Calculated properties

Task: estimate the r2SCAN+rVV10 result for Cs3Er2HoTe6 (#12).
Answer: dNN(Er–Te) 3.07 Å, dNN(Ho–Te) 3.08 Å and dNN(Cs–Te) 3.76 Å

Q: What does r2SCAN give for As2CaZn (#129)?
A: The dNN(Zn–As) is 2.55 Å, the distance between nearest arsenic atoms is 2.80 Å and the dNN(Ca–As) is 3.06 Å.

Task: estimate the r2SCAN+rVV10 result for C6H12Cl2HgN4O3 (#2).
Answer: dNN(N–H) 1.01 Å, dNN(C–H) 1.09 Å, dNN(C–O) 1.24 Å, dNN(C–N) 1.32 Å, dNN(H–Cl) 2.32 Å and dNN(Hg–Cl) 2.37 Å

Q: What does r2SCAN+U+rVV10 give for Ag2Cl6CrK (#146)?
A: The dNN(Cr–Cl) is 2.35 Å, the dNN(Ag–Cl) is 2.65 Å and the dNN(K–Cl) is 2.97 Å.

Task: estimate the r2SCAN result for Ag3F4 (#139).
Answer: dNN(Ag–F) 2.30 Å

Task: estimate the r2SCAN result for BF3Gd2O3 (#14).
Answer: dNN(B–O) 1.37 Å and dNN(Gd–F) 2.27 Å

Q: What does r2SCAN give for F6LiRb2Sb (#225)?
A: The dNN(Li–F) is 2.09 Å, the dNN(Sb–F) is 2.20 Å and the dNN(Rb–F) is 3.03 Å.

Task: estimate the r2SCAN+rVV10 result for C5H8BrCuF2NO2 (#11).
Answer: dNN(H–O) 0.98 Å, dNN(H–C) 1.08 Å, dNN(N–C) 1.34 Å, distance between nearest carbon atoms 1.38 Å, dNN(H–F) 1.67 Å and dNN(Cu–F) 1.88 Å

Q: What does r2SCAN give for CoSi3V12 (#47)?
A: The distance between nearest vanadium atoms is 2.18 Å, the dNN(V–Co) is 2.57 Å and the dNN(V–Si) is 2.57 Å.

Task: estimate the r2SCAN result for Ge3IrSc2 (#8).
Answer: dNN(Ir–Ge) 2.40 Å, dNN(Sc–Ir) 2.75 Å and dNN(Sc–Ge) 2.82 Å

Q: What does r2SCAN give for HfMnC (P-62m)?
A: The dNN(Mn–C) is 2.13 Å and the dNN(Hf–C) is 2.41 Å.

Task: estimate the r2SCAN+rVV10 result for C16H15NO (#1).
Answer: dNN(C–H) 1.08 Å, dNN(C–O) 1.23 Å, dNN(C–N) 1.36 Å and distance between nearest carbon atoms 1.39 Å

Task: estimate the r2SCAN result for AsCuSe3Sn (#11).
Answer: dNN(As–Se) 2.43 Å, dNN(Cu–Se) 2.43 Å and dNN(Sn–Se) 2.86 Å

Q: What does r2SCAN give for Be3Ca2Cs2F12 (#198)?
A: The dNN(Be–F) is 1.54 Å, the dNN(Ca–F) is 2.23 Å and the dNN(Cs–F) is 3.10 Å.

Task: estimate the r2SCAN result for Ca2La2Mg3 (#65).
Answer: dNN(Ca–Mg) 3.43 Å and dNN(La–Mg) 3.44 Å

Task: estimate the r2SCAN+U result for CaCrF6 (Fm-3m).
Answer: dNN(Cr–F) 1.82 Å and dNN(Ca–F) 2.25 Å

Task: estimate the r2SCAN+U+rVV10 result for Ag2CuO6Se2 (#12).
Answer: dNN(Se–O) 1.66 Å, dNN(Cu–O) 1.94 Å and dNN(Ag–O) 2.18 Å

Q: What does r2SCAN give for CoMnRuTa (#216)?
A: The dNN(Mn–Co) is 2.63 Å, the dNN(Ta–Co) is 2.63 Å and the dNN(Ta–Ru) is 2.63 Å.

Task: estimate the r2SCAN result for GaSr6Zn (#139).
Answer: dNN(Sr–Ga) 3.38 Å, dNN(Sr–Zn) 3.38 Å and distance between nearest strontium atoms 3.69 Å

Task: estimate the r2SCAN result for CaMgPb (Pnma).
Answer: dNN(Mg–Pb) 2.95 Å and dNN(Ca–Pb) 3.28 Å

Task: estimate the r2SCAN result for AlZn5 (#38).
Answer: distance between nearest zinc atoms 2.58 Å and dNN(Zn–Al) 2.63 Å

Q: What does r2SCAN give for Cu3Al (I4/mmm)?
A: The dNN(Cu–Al) is 2.55 Å and the distance between nearest copper atoms is 2.55 Å.

Q: What does r2SCAN give for As2BiCaO8 (#82)?
A: The dNN(As–O) is 1.70 Å, the dNN(Bi–O) is 2.35 Å and the dNN(Ca–O) is 2.37 Å.

Task: estimate the r2SCAN+U result for CrCs2F6In (#225).
Answer: dNN(Cr–F) 1.93 Å, dNN(In–F) 2.63 Å and dNN(Cs–F) 3.24 Å

Task: estimate the r2SCAN+rVV10 result for BrClSr2Te (#12).
Answer: dNN(Sr–Cl) 2.95 Å, dNN(Sr–Br) 3.00 Å and dNN(Sr–Te) 3.24 Å

Q: What does r2SCAN give for Ca3NiSn4 (Pmmn)?
A: The dNN(Ni–Sn) is 2.58 Å and the dNN(Ca–Ni) is 2.89 Å.

Task: estimate the r2SCAN result for AlCa2Ga3Ir2 (#8).
Answer: dNN(Ir–Al) 2.51 Å, dNN(Ir–Ga) 2.54 Å and dNN(Ca–Ir) 2.89 Å

Task: estimate the r2SCAN+U result for BaMnSnF6 (P3).
Answer: dNN(Mn–F) 2.07 Å, dNN(Sn–F) 2.21 Å and dNN(Ba–F) 2.68 Å

Q: What does r2SCAN give for RuSi64 (#215)?
A: The distance between nearest silicon atoms is 2.32 Å and the dNN(Ru–Si) is 2.44 Å.

Q: What does r2SCAN+rVV10 give for C7H7ClCuN (#14)?
A: The dNN(H–C) is 1.08 Å, the dNN(N–C) is 1.34 Å, the distance between nearest carbon atoms is 1.38 Å, the dNN(N–Cu) is 1.97 Å and the dNN(Cu–Cl) is 2.24 Å.

Task: estimate the r2SCAN result for CaCuFTe (#129).
Answer: dNN(Ca–F) 2.38 Å and dNN(Cu–Te) 2.65 Å

Task: estimate the r2SCAN+U+rVV10 result for nickel(IV) fluoride (NiF4) (#12).
Answer: distance between nearest fluorine atoms 1.40 Å and dNN(Ni–F) 2.01 Å